First-principles data

- TlNiO<sub>3</sub> (Pnma), (121) surface: r²SCAN specific surface energy 0.96 J/m^2
- half-Heusler TiIrAs (F-43m), (331) surface: GGA-PBEsol (remark: may be polar) specific surface energy 2.02 J/m^2
- HfFeGaH (P4/nmm), (102) surface: GGA-PBEsol specific surface energy 1.70 J/m^2
- Ca3TbAlTi3O12 (Pc), (12-2) surface: r²SCAN specific surface energy 1.40 J/m^2
- CuV<sub>4</sub>O<sub>10</sub> (C2/m), (001) surface: r²SCAN specific surface energy 0.25 J/m^2
- K<sub>3</sub>MgHf<sub>2</sub>Ti<sub>2</sub>Te<sub>10</sub> (P-1), (110) surface: r²SCAN specific surface energy 0.27 J/m^2
- Al<sub>2</sub>V<sub>2</sub>O<sub>7</sub> (P-1), (021) surface: r²SCAN specific surface energy 1.03 J/m^2
- Fe<sub>8</sub>Al (R-3), (12-32) surface: r²SCAN specific surface energy 2.44 J/m^2
- Mo2MnB4 (Immm), (017) surface: r²SCAN specific surface energy 2.49 J/m^2
- Zn2AuInO4 (R-3m), (11-23) surface: r²SCAN specific surface energy 1.16 J/m^2
- Eu<sub>2</sub>LuS<sub>3</sub> (P-3m1), (10-12) surface: r²SCAN specific surface energy 0.59 J/m^2
- YPd15Sn4 (P4/mmm), (112) surface: r²SCAN specific surface energy 1.47 J/m^2
- MnFe<sub>2</sub>Pd (Immm), (112) surface: r²SCAN specific surface energy 1.85 J/m^2
- HgGa<sub>2</sub>SnAs<sub>4</sub> (I-4), (001) surface: r²SCAN+rVV10 specific surface energy 0.77 J/m^2
- Ta2CoB2 (P4/mbm), (210) surface: GGA-PBEsol specific surface energy 3.39 J/m^2
- LuCr<sub>4</sub>Si<sub>2</sub> (Pnnm), (211) surface: r²SCAN specific surface energy 1.80 J/m^2
- MnCoAl (Cmcm), (001) surface: r²SCAN specific surface energy 2.13 J/m^2
- Cu<sub>3</sub>VO<sub>4</sub> (C2/c), (11-1) surface: r²SCAN (remark: may be polar) specific surface energy 0.52 J/m^2
- Ru<sub>3</sub>B (P6<sub>3</sub>22), (11-21) surface: r²SCAN specific surface energy 1.99 J/m^2
- AgF<sub>3</sub> (P6<sub>1</sub>22), (10-10) surface: r²SCAN specific surface energy 0.25 J/m^2
- ZrRh<sub>4</sub>Ir (P4/mmm), (112) surface: r²SCAN specific surface energy 2.45 J/m^2
- RuCuZn<sub>2</sub> (Cmcm), (010) surface: r²SCAN specific surface energy 1.65 J/m^2
- ZrNbFe<sub>4</sub> (F-43m), (210) surface: r²SCAN+rVV10 specific surface energy 2.93 J/m^2
- SrLa<sub>3</sub>Y<sub>3</sub>HfO<sub>12</sub> (P1), (11-1) surface: r²SCAN specific surface energy 1.27 J/m^2